DFT results

1. the 180° domain wall on (010) in polar orthorhombic (Pca21) Hf0.889Y0.056Nb0.056O2, with the tetragonal pattern kept and the polar layers in register, one random arrangement of 216 sites: r²SCAN+rVV10 mean bond length d_av of Hf away from the domain wall 2.146 angstrom, mean bond length d_av of Y away from the domain wall 2.270 angstrom, mean bond length d_av of Nb away from the domain wall 2.071 angstrom, mean bond length of Hf at the wall 2.152 angstrom, mean bond length of Nb at the wall 2.010 angstrom